First-principles data

Compound	Symmetry	Case	Method	Remark	Minimum Xe ion energy to give the threshold recoil (for any lasting damage) [eV]	Minimum electron energy to give the threshold recoil (for any lasting damage) [keV]
boron nitride (BN)	F-43m	recoil event initiated on the boron sublattice, [-1 1 0.2] knock-on in a 184-atom cell at 0 K, 4-fold coordinated by N, launched 43° from the vector to a bonded neighbour, initial line of flight passing 0.3 Å from the B atom 2.5 Å ahead	r²SCAN molecular dynamics	not checked against measurements; from the kinematics of one head-on collision with a free atom	398	397
disilicon dinitride oxide (Si2N2O)	-	recoil event initiated on the oxygen sublattice, sinoite, lattice axes ordered c < b < a, site with 2 bonds to Si, 200-atom cell, 0 K, primary knock-on directed roughly 3° off [100], 18° from the nearest bond direction, line passing 0.5 Å from the Si atom 1.6 Å ahead	r²SCAN molecular dynamics	this method missed its lab check in oxides; from the kinematics of one head-on collision with a free atom	88.3	207
ordered In0.5Ga0.5As	-	recoil event initiated on the arsenic sublattice, CuAu-ordered zinc blende structure, bonded to 2 Ga and 2 In, 144-atom cell at 0 K, kicked along [1 -0.15 -0.7], 42° from pointing at a bonded neighbour, on a line that passes 1.1 Å from the As atom 4.2 Å ahead	r²SCAN molecular dynamics	not checked against measurements; from the kinematics of one head-on collision with a free atom	16.2	375
aluminum antimonide (AlSb)	F-43m	recoil event initiated on the aluminum sublattice, [0.34 0.92 -1] knock-on in a 144-atom cell at 0 K, 4-fold coordinated by Sb, launched 49° from the vector to a bonded neighbour, initial line of flight passing 1.1 Å from the Al atom 4.2 Å ahead	r²SCAN molecular dynamics	not checked against measurements; from the kinematics of one head-on collision with a free atom	12.8	82.4